First-principles data

TaWTiRu intermetallic (F4̄3m) by PBEsol => density of electronic states g(E) within roughly 0.2 eV on either side of the Fermi level 0.548 states/eV per atom, ⟨vF⟩ 4.693 10⁵ m/s, isotropic shear modulus μ (Hill approximation) 84.58 GPa, VRH-averaged elastic modulus E 227.9 GPa, C11 388.9 GPa, C12 178.0 GPa
Na₂LiPb intermetallic (F4̄3m) by PBEsol => density of electronic states g(E) within roughly 0.2 eV on either side of the Fermi level 0.521 states/eV per atom, ⟨vF⟩ 5.457 10⁵ m/s, isotropic shear modulus μ (Hill approximation) 8.97 GPa, VRH-averaged elastic modulus E 23.37 GPa, C11 24.42 GPa, C12 17.39 GPa
lanthanum palladium tin arsenide (La₂Pd₂SnAs) (P6̄m2), at p = 2 GPa by HSE06 => density of electronic states g(E) within roughly 0.2 eV on either side of the Fermi level 0.409 states/eV per atom
lanthanum nickel arsenide (LaNi₂As₂) (I4/mmm), under biaxial strain of -1.5% in the (001) plane by HSE06 => density of electronic states g(E) within roughly 0.2 eV on either side of the Fermi level 0.283 states/eV per atom, E(ε) − E(0) 5.032 meV/atom, mean biaxial stress (tension positive) -3.160 GPa
nickel platinum arsenide (NiPtAs₂) (P3̄m1) by r2SCAN-L => density of electronic states g(E) within roughly 0.2 eV on either side of the Fermi level 0.568 states/eV per atom, ⟨vF⟩ 5.587 10⁵ m/s
strontium lanthanum platinum arsenide (SrLaPt₂As₂) (P3̄m1) by PBEsol => density of electronic states g(E) within roughly 0.2 eV on either side of the Fermi level 0.316 states/eV per atom, isotropic shear modulus μ (Hill approximation) 40.28 GPa, VRH-averaged elastic modulus E 105.6 GPa, C11 193.5 GPa, C12 114.2 GPa, C13 43.28 GPa
NiAs-type TiAs (P63/mmc) by PBEsol => density of electronic states g(E) within roughly 0.2 eV on either side of the Fermi level 0.793 states/eV per atom, ⟨vF⟩ 3.039 10⁵ m/s, direction-averaged Drude plasma frequency 3.433 eV, unscreened plasma energy in the basal plane 2.984 eV, intraband plasma frequency ωp (E ∥ c) 4.189 eV, mean ρ0 × λ over crystal directions 13.16 10⁻¹⁶ Ω m²
Ca2GaSi3 (Pmm2) by mBEEF => density of electronic states g(E) within roughly 0.2 eV on either side of the Fermi level 0.372 states/eV per atom
Hf2Ti3N4 (P-3m1) by PBEsol => density of electronic states g(E) within roughly 0.2 eV on either side of the Fermi level 0.521 states/eV per atom, isotropic shear modulus μ (Hill approximation) 128.3 GPa, VRH-averaged elastic modulus E 326.8 GPa, C11 458.6 GPa, C12 113.9 GPa, C13 147.3 GPa
ScPt2Zn2Ga2 (R-3m) by PBEsol => density of electronic states g(E) within roughly 0.2 eV on either side of the Fermi level 0.369 states/eV per atom, isotropic shear modulus μ (Hill approximation) 39.63 GPa, VRH-averaged elastic modulus E 108.4 GPa, C11 238.4 GPa, C12 137.8 GPa, C13 71.12 GPa
hafnium tungsten nitride (HfWN₂) (P6̄m2) by r2SCAN => density of electronic states g(E) within roughly 0.2 eV on either side of the Fermi level 0.387 states/eV per atom, ⟨vF⟩ 6.108 10⁵ m/s
ZrTi2MoGe2 (P4mm) by HSE06 => density of electronic states g(E) within roughly 0.2 eV on either side of the Fermi level 0.451 states/eV per atom
hafnium zinc silicide (HfZn₂Si) (P4/mmm) by HSE06 => density of electronic states g(E) within roughly 0.2 eV on either side of the Fermi level 0.303 states/eV per atom, ⟨vF⟩ 7.642 10⁵ m/s, isotropic shear modulus μ (Hill approximation) 71.08 GPa, VRH-averaged elastic modulus E 177.0 GPa, C11 221.7 GPa, C12 83.11 GPa
NbPtAl2 (P4/mmm), +1.5% uniaxial strain along [001], other dimensions held by SCAN (remark: doubtful: it relaxed to a cell whose proportions differ from the given one's by over 8%) => density of electronic states g(E) within roughly 0.2 eV on either side of the Fermi level 0.423 states/eV per atom, ⟨vF⟩ 5.311 10⁵ m/s, E(ε) − E(0) 2.488 meV/atom, σ (uniaxial, tension positive) 3.274 GPa
MgLa₂Ag intermetallic (Fm3̄m) by OFR2 => density of electronic states g(E) within roughly 0.2 eV on either side of the Fermi level 1.240 states/eV per atom, ⟨vF⟩ 2.914 10⁵ m/s
platinum digermanide (Fm3̄m), constrained to the PtSn₂ lattice by LDA => density of electronic states g(E) within roughly 0.2 eV on either side of the Fermi level 0.561 states/eV per atom